Computed values

the reaction cyclo[C(CHC)CHCHCHCH]* → cyclo[C(CC)CHCHCHCH]* + H* on Mo(110); harmonic transition-state theory on r²SCAN+rVV10//rev-vdW-DF2 (remark: the same calculation in rev-vdW-DF2 missed its lab check on barriers); log10 kf(200 °C) in s⁻¹ 6.1; log10 kf(300 °C) in s⁻¹ 7.3; log10 kf(400 °C) in s⁻¹ 8.2; common logarithm of the rate constant of the back reaction in s⁻¹ per site, at 300 °C and unit coverages 3.9
reaction Ru(dmpd)2* → Ru(dmpd)* + dmpd* on Ru(0001), dmpd: 2,4-dimethylpentadienyl; harmonic transition-state theory on optB88-vdW//rev-vdW-DF2 (remark: the same calculation in rev-vdW-DF2 missed its lab check on barriers; the saddle is mainly another motion than the bond's breaking; further bonds break past the saddle); log10 kf(200 °C) in s⁻¹ 4.0; log10 kf(300 °C) in s⁻¹ 5.6; log10 kf(400 °C) in s⁻¹ 6.8; common logarithm of the rate constant of the back reaction in s⁻¹ per site, at 300 °C and unit coverages -22.2; log10 of the reaction probability per incident gas molecule at 300 °C -2.3